DFT results

Within PBE, Pb2Zr2Se5S (Pm) (remark: doubtful: it includes the strain energy of another functional's geometry) is found to have an energy of mixing from PbZrS3 and PbZrSe3 in the R3m structure of -6.283 meV/atom.
Within rev-vdW-DF2, PbZrSe2S (Cm) is found to have an energy of mixing from PbZrS3 and PbZrSe3 in the R3m structure of -12.93 meV/atom.